Computed values

β-TaON [P21/c], (111) surface | r²SCAN+rVV10 | γ_surf 1.84 J m⁻²